DFT results

| compound | symmetry | system | theory | remark | result |
|---|---|---|---|---|---|
| Zr-N cleavage by F⁻(aq) in ZrF$_{3}$-NHZr(OH)$_{3}$ (oxidized Zr nitride surface, cluster model) | - | 3 extra explicit H2O, [etchant] = 1 M, incoming ligand coordinates to the metal first | r²SCAN-D4/SMD//B3LYP-D4 | this method missed its lab check; the metal has fewer neighbors than in many solids, so may react far more easily than its film; the metal may hold too few waters; ωB97M-V's barriers on metals are below measured ones; forms with a further bridge, which can be much lower, were left out | log10 of the Eyring rate per bond in s⁻¹ (25 °C, 1 mol/L of etchant) 0.4 |
| gas-phase dissociative electron attachment e⁻ + SbMe2(OiPr) → SbMe(OiPr)⁻ + CH3 | - | - | ωB97M-V//ωB97X-D3(BJ) | not checked against measurements | thermochemical threshold energy at 0 K 1.49 eV |
| amorphous In-Zn oxide (In:Zn = 2:1) | - | O atom (bonded to 3 In and 1 Zn; 3.54 Å from the defect) at an O vacancy (charge +2; the missing O was bonded to 3 In; nearest metals In at 2.0 Å, In at 2.0 Å, In at 2.2 Å, In at 3.4 Å and In at 3.4 Å) | HSE06 on r²SCAN geometries | such values missed their lab check; a learned potential made the glass | quadrupole coupling C_Q of ¹⁷O -3.30 MHz |
| amorphous form of InGaZnO$_{4}$ | - | O atom (bonded to 2 In and 1 Ga; 3.51 Å from the defect) at an O vacancy with one H 2.1 Å away (charge -1; as H on metal; the missing O was bonded to 1 Ga and 2 Zn; the metals nearest to the vacant site are Zn at 1.4 Å, Ga at 1.6 Å, Zn at 2.8 Å, Zn at 3.4 Å and Zn at 3.6 Å) | LAK on r²SCAN geometries | such values missed their lab check; a learned potential made the glass; metals trap two of the electrons, and in HSE06 such forms are almost never as stable as charge +1 | quadrupole coupling C_Q of ¹⁷O 5.02 MHz |
| Si$_{3}$H$_{8}$ adsorbate on Si-terminated Mo$_{3}$Si(110) bearing 14.8 F atoms nm⁻² | - | supercell area of 1.35 nm² | r²SCAN+rVV10//rev-vdW-DF2 | the same calculation in rev-vdW-DF2 missed its lab check on clean surfaces; the surface itself rearranges; the layer rearranges into a lower form than its reference; it may split as it lands; may include a further rebuilding of the surface; it binds differently on the clean surface | change in adsorption energy from the clean surface (positive if weaker) 1.83 eV |
| surface-hydroxylated (0001) α-Al$_{2}$O$_{3}$ (areal density of bridging OH = 15.3 nm⁻²) | - | C atom (in C5O5W; bonded to O and W; C-O 1.15 Å, C-W 2.04 Å; one of 4 alike) of the adsorbed product of the step W(CO)6 → W(CO)5* + CO, areal coverage of 0.73 per square nanometer | r²SCAN+rVV10 | the product may have lower forms | height above the adsorbate-free surface's top heavy atom 2.6 Å |
| bare AlN(10-10) | - | ordered monolayer of the alcohol C18H38O (R-OH → RO* + H*, R = octadecyl, H* on a surface anion), 2.59 molecules per nm², 2 per cell | rev-vdW-DF2 | - | number of gauche bonds in the tails 0 per cell; mean number of bonds to the surface 1 per molecule; mean bond length from the molecule's O to the surface's Al 1.75 Å |
| Ni2Al3 | P-3m1 | F trapped at a vacancy of Al, the lowest of the inequivalent Al sites, F next to 2 Al, one Ni atom moved from its own site to a site of Al | r²SCAN+rVV10 on rescaled r²SCAN geometries | not checked against measurements; includes the vacancy's move to another kind of site | binding energy of interstitial F to the vacancy (positive if they attract, without zero-point energy) 0.77 eV; binding energy of interstitial F to the vacancy (positive if they attract, with zero-point energy from r2SCAN) 0.77 eV |
| 3C-SiC | F-43m | Ni on Si's site, 3C polytype, charge 0, spin 1, about Cs symmetry | DD-PBE0 on HSE06 geometries | - | net spin on all the C atoms 0.75 electrons; net spin on all the Ni atoms 1.11 electrons; net spin on all the Si atoms 0.15 electrons |
| N diffusion along the Σ5 (310)[001] symmetric tilt grain boundary in fcc Cu | - | - | RPBE | the same calculation in r2SCAN missed its lab check | energy of the substitutional N above the most stable state of N there 0.79 eV; energy of the interstitial N above the most stable state of N there 0.00 eV |
| a-SiO$_{2}$ (4.1 OH/nm²) | - | band of the bend of OH bonded to Si (mixed with the Si-O stretch of OH bonded to Si; motion of the slab's own bonds; the 3rd highest in wavenumber of 3 such; one mode per cell) at the reacting site before the step (O)2Hf(NEtMe)2* + H2O → (O)2Hf(NEtMe)(OH)* + HNEtMe (earlier: Hf(NEtMe)4 binds at O-H and loses NEtMe as HNEtMe, then the grafted group loses NEtMe as HNEtMe to another O-H), 1.5 nm² surface cell | r²SCAN+rVV10 | such values missed their lab check in r2SCAN+rVV10; one small patch, and a learned potential made the glass; less sure, as it couples to atoms that were held | harmonic wavenumber 860 cm-1 |
| aqueous-phase water attack that cleaves the Si-O bond of a low-k carbon-doped oxide model (the Si(CH$_{3}$)(OH)$_{2}$-OSiH$_{3}$ cluster) | - | associative reaction in pure water with 4 more waters included explicitly | ωB97M-V/SMD//B3LYP-D4 | this method missed its lab check; the change with temperature is unreliable | Gibbs energy barrier at 80 °C (largest rise from the reactants or any minimum reached first) 112.8 kJ/mol; log10 of the Eyring rate per bond in s⁻¹ (80 °C, in pure water) -3.8; Gibbs energy barrier at 160 °C (largest rise from the reactants or any minimum reached first) 130.1 kJ/mol; log10 of the Eyring rate per bond in s⁻¹ (160 °C, in pure water) -2.7 |
| monoclinic ZrO2 | P21/c | C on O's site next to Cl on O's site, in its lowest form at each charge | HSE | the supercell may bias an open shell's anisotropy; unreliable, as a carrier is only weakly bound; not checked against measurements | slope of the formation energy with tensile biaxial strain in the (001) plane (charge -2, Fermi level at the valence band top) -415 meV/%; slope of the formation energy with tensile strain under uniaxial stress along [100] (charge -2, Fermi level at the valence band top) -128 meV/% |
| amorphous In-Zn oxide (In:Zn = 1:1) | - | O atom (of a hydroxyl; neighbours In at 2.26 Å (which has 5 O), In at 2.27 Å (6 O), In at 2.37 Å (6 O); H at 0.978 Å; 0.98 Å from the defect) at interstitial H (charge +1; as a hydroxyl; nearest metals In at 2.6 Å, In at 2.7 Å, In at 2.7 Å, In at 2.8 Å and In at 2.9 Å) | HSE06 ΔSCF on r²SCAN geometries | a learned potential made the glass; without the cell's charged background, about 0.2 eV higher per unit of positive charge | core-level O 1s binding-energy shift (relative to its element's mean in the defect-free film) 2.01 eV |
| amorphous 2:3:1 indium-gallium-zinc oxide | - | O atom (bonded to 1 In and 2 Ga; 2.67 Å from the defect) at an O vacancy (charge 0; the missing O was bonded to 2 In and 1 Ga; nearest metals Ga at 1.5 Å, In at 1.7 Å, In at 2.5 Å, Ga at 2.8 Å and Zn at 3.1 Å) | r²SCAN | such values missed their lab check; a learned potential made the glass | quadrupole coupling C_Q of ¹⁷O 5.59 MHz; field-gradient asymmetry η 0.46 |
| germanium (Ge) | Fd$\bar{3}$m | substitutional Cu on the Ge site at the 90° Shockley partial dislocation, Burgers vector 1/6⟨112⟩, line along ⟨110⟩, glide plane (111), core structure: glide set, with the single-period reconstruction, one defect per 16.1 Å of line | r²SCAN | - | distance from Cu to its nearest atom (in the bulk, charge -2) 2.30 Å; Löwdin charge of Cu (in the bulk, charge -2) 0.80 e; Hirshfeld moment of Cu (in the bulk, charge -2) 0.14 μB |